Computed values

Calculations on CuPt-ordered InAlP2(11-20) surface (No. 160) (8.0 Å thick film) with DFT-LDA yield an electron affinity χ of 4.36 eV.

With r2SCAN meta-GGA, we obtain for a freestanding sheet of CdI2-type nickel dioxide (1-layer) an electron affinity χ of 7.15 eV.

With GGA-PBEsol, we obtain for a freestanding sheet of Hf2SnS3O3 (remark: doubtful) an electron affinity χ of 4.63 eV.

Calculations on a freestanding sheet of HfSSe (No. 12) (3 monolayers) with r2SCAN+D3(BJ) yield an electron affinity χ of 5.04 eV.

Experiment gives GaSb (F-43m) an electron affinity of 4.1 eV. With GGA-PBEsol, we obtain for wurtzite gallium antimonide(11-20) surface (12.9 Å thick film) an electron affinity χ of 3.96 eV.

With r2SCAN meta-GGA, we obtain for Na2Be2O3(001) surface (No. 14) (12.3 Å thick film) an electron affinity χ of 1.19 eV.

Calculations on a freestanding sheet of WTeS (No. 12) (1-layer) with rev-vdW-DF2 yield an electron affinity χ of 3.67 eV.

Calculations on a freestanding sheet of BiSb3STe5 (No. 8) (1-layer) with PBE+D3(BJ) (remark: doubtful) yield an electron affinity χ of 3.96 eV.

With PBE+D3(BJ), we obtain for a freestanding sheet of SnPt3S2Se6 (No. 10) (2 monolayers) an electron affinity χ of 4.64 eV.

Calculations on a (11-20) thin film of NaCrSe2 (roughly 8 angstroms thick, using the ordered phase's crystallographic axes, outermost sodium atoms replaced by silver) with GGA-PBE yield an electron affinity χ of 4.81 eV.

As measured, CdTe (F-43m) has an electron affinity of 4.2 eV. With revPBE+D3, we obtain for cadmium telluride(110) surface (6.8 Å thick film) an electron affinity χ of 3.34 eV.

As measured, the (110) surface of InAs (F-43m) has an electron affinity of 4.9 eV (single crystal, (110) face, photoelectric threshold minus gap). With HSE06+D3(BJ), we obtain for indium arsenide(110) surface (8.8 Å thick film) an electron affinity χ of 3.90 eV.

Calculations on Al5P2As3(100) surface (No. 119) (4.0 Å thick film) with GGA-PBEsol yield an electron affinity χ of 3.80 eV.

With GGA-PBEsol, we obtain for KSn2AsBr2(11-20) surface (No. 187) (4.2 Å thick film) an electron affinity χ of 3.26 eV.

With GGA-PBE, we obtain for CaFCl(11-20) surface (No. 194) (9.8 Å thick film) an electron affinity χ of 1.61 eV.

With DFT-LDA, we obtain for wolframite-type scandium tantalate(001) surface (5.1 Å thick film) an electron affinity χ of 4.31 eV.

With WC, we obtain for a freestanding sheet of ZrSeS2 (remark: doubtful) an electron affinity χ of 4.88 eV.

Calculations on the (11-20) surface of CaHgF2I2 (R-3m) (7.8 Å film) with GGA-PBEsol yield an electron affinity χ of 4.04 eV.

With GGA-PBE, we obtain for rocksalt scandium nitride(001) surface (No. 225) (6.8 Å thick film) an electron affinity χ of 3.33 eV.

Calculations on vacancy-ordered double perovskite cesium hexachlorostannate(111) surface (11.9 Å thick film) with GGA-PBEsol yield an electron affinity χ of 4.08 eV.

As measured, Na3Sb (hexagonal, P63/mmc) has an electron affinity of 2.5 eV (n-type). Calculations on hexagonal sodium antimonide(0001) surface (4.8 Å thick film) with r2SCAN meta-GGA yield an electron affinity χ of 1.81 eV.

With GGA-PBE, we obtain for PdSeS(010) surface (No. 14) (8.5 Å thick film) an electron affinity χ of 4.73 eV.

With r2SCAN meta-GGA, we obtain for the (11-20) surface of NaSnN (P63mc) (10.0 Å film) an electron affinity χ of 2.71 eV.

Calculations on a sheet of LuOBiS2 (P4/nmm) (2 layers) with HSE06@PBE yield an electron affinity χ of 4.07 eV.